Simulation summary

| Compound | Case | Theory | Shortest bond from adsorbate O to surface W [angstrom] |
|---|---|---|---|
| SiPh(OMe)3 adsorbed on W(110), with half a layer of O in threefold hollows (2×1) | undissociated, 0.59 molecules/nm² | rev-vdW-DF2 | 2.46 |